Simulation summary

Q: What does DFT-HSE06 give for WTi2SiC4 (P3m1)?
A: The electronic DOS in a window of about ±0.2 eV centered on the Fermi energy is 0.228 states/eV per atom.

Q: What does AM05 give for Mg₂Cr₄CAs (No. 164)?
A: The electronic DOS in a window of about ±0.2 eV centered on the Fermi energy is 1.010 states/eV per atom and the maximum site-projected spin moment is 0.000 μ_B.

Q: What does DFT-PBEsol give for Ti2CoCu (I4/mmm)?
A: The electronic DOS in a window of about ±0.2 eV centered on the Fermi energy is 1.105 states/eV per atom, the degree of spin polarisation around EF is 1.40 % and the maximum site-projected spin moment is 0.269 μ_B.

Q: What does DFT-PBEsol give for kotulskite (PdTe) (No. 194) (+3.38% shear strain between [0001] and [1-100])?
A: The electronic DOS in a window of about ±0.2 eV centered on the Fermi energy is 0.490 states/eV per atom, the average band velocity magnitude at EF is 6.008 10⁵ m/s, the elastic strain energy is 1.545 meV atom⁻¹ and the shear stress σs is 0.706 GPa.